DFT results

## ordered Si0.5Ge0.5 (No. 186), +1% equibiaxial strain in (10-10)
DFT (r2SCAN) results
V/N: 21.6 A^3/atom